Simulation summary

MgWB₄ (space group No. 191) was studied in r2SCAN, where its mean interband ε″ (800–2500 nm) equals 32.